Simulation summary

Compound	Symmetry	Case	Theory	Remark	Result
In2GaAlN4(11-20) surface	#160	5.0 Å thick film	DFT (PBE)	-	electron affinity 4.44 eV
PtSe2 (platinum diselenide)	-	atomically thin sheet	HSE06 hybrid DFT	-	electron affinity 4.20 eV
normal spinel Mg2SnO4	Fd-3m	-	DFT (PBE)	-	bulk modulus 135 GPa
TiNbO4	#119	-	r2SCAN+rVV10	-	density of states within about 0.2 eV of the Fermi level 0.433 states/eV per atom; spin polarisation near the Fermi level 73.38 %; largest spin moment on one atom 0.367 μB
ThAu	#63	neutral gold vacancy defect (VAu), (001)-oriented, in-plane biaxial strain of +1.5%, supercell size 24 atoms	DFT (PBEsol)	-	mean outward shift of the defect site's first shell of neighbours -0.076 Å; largest shift of a host atom 0.176 Å
Ta7Nb	Im-3m	-	DFT (PBE)	-	density of states within about 0.4 eV of the Fermi level 1.313 states/eV per atom
BiSbS3	#5	neutral antisite antimony on the bismuth sublattice (SbBi), relative to the pure elements, supercell of 30 atoms	DFT-LDA	doubtful: it includes the strain energy of another functional's geometry	defect formation energy 0.15 eV
KInS2	R-3m	neutral In-on-K antisite, 28-atom cell	PBE0@PBE	-	theoretical widest gap near the Fermi level 2.802 eV; theoretical gap between filled and empty levels 2.802 eV